Computed values

1. CuAu-ordered CuInS2 (space group P-4m2), +2% uniaxial strain along [100]: DFT-PBE (remark: doubtful) axial stress under uniaxial loading (tensile positive) 1.481 GPa
2. trigonal Te (space group P3121), +2% uniaxial strain along [1-100]: MACE-MPA-0+D3(BJ) (machine-learned potential) (remark: doubtful: it relaxed to a cell whose proportions differ from the given one's by over 8%) E_strained − E_unstrained 0.760 meV per atom, axial stress under uniaxial loading (tensile positive) 0.382 GPa
3. InNaO (space group P4/mmm): MACE-MPA-0 (machine-learned potential) modulus of rigidity (Hill average) 37.92 GPa, Hill-averaged Young's modulus 94.36 GPa, highest Γ-point phonon frequency of the simulation cell 376.1 1/cm
4. AgInI2, sheet, +1.6% uniaxial strain along a shortest lattice vector: LAK computed lowest direct band-gap energy E_dir 2.618 eV
5. zincblende indium monoarsenide, ε_biax = -2% in the (001) plane: DFT-PBE calculated density 5.463 g/cc, average nearest-neighbour interatomic distance 2.657 Å, minimum distance from In to its nearest neighbors 2.657 Å, maximum first-shell In–neighbour separation r_max 2.657 Å, (001) out-of-plane strain 2.101 %; vs measured: unstrained InAs (zincblende, F-43m): density 5.667 g/cm³
6. natrite (disodium carbonate), ε_biax = +1.5% in the (001) plane: DFT-PBE maximum first-shell O–neighbour separation r_max 1.304 Å, (001) out-of-plane strain -1.413 %
7. barium monosulfide (space group No. 225), using the PbS cell parameters: DFT-PBE Poisson's ratio (Voigt–Reuss–Hill average) 0.357
8. SnTiC2 (space group No. 166), at 3 gigapascals: DFT-PBEsol volume change -1.394 %
9. PtCu (space group No. 65), at 12 gigapascals: DFT-r2SCAN calculated density 16.30 g/cc, average nearest-neighbour interatomic distance 2.543 Å, min. NN distance for Pt 2.543 Å; vs measured: PtCu (rhombohedral mineral, R-3m) at ambient pressure: density 15.63 g/cm³ (calculated from X-ray cell)
10. Hf2GeSiO8 (space group No. 156): DFT-PBEsol calculated density 3.442 g/cc, average nearest-neighbour interatomic distance 1.759 Å, length of lattice vector a 5.672 Å, length of lattice vector c 10.14 Å, average distance from the Hf site to its 4 nearest neighbors 1.906 Å
11. tin difluoride (space group No. 225): DFT (LDA) lowest optical-branch frequency at the BZ center (negative for an imaginary mode) 47.01 1/cm, mean electronic dielectric constant ε_∞ 3.938, directionally averaged long-wavelength refractive index 1.984, linear birefringence (e-ray index minus o-ray index) 0.000
12. ordered InP0.4Sb0.6 (space group No. 44), +2% [010] uniaxial strain, lateral dimensions fixed: DFT-PBEsol computed band gap 0.00 eV